We ran PBEsol on Cu2In3 (P-3m1, #164) and found that its V/N is 18.9 Å³/atom.